Calculated properties

the TiMoCu₂ (1 0 0) surface (Pmn2₁) (6.6 Å film) was studied in GGA-PBE, where its computed bandgap equals 0.00 eV.